Computed values

LDA run on Hf₂W₇ in P3̄m1, #164 finished: mean density of states in a window of roughly ±0.2 eV centred on EF = 0.670 states/eV per atom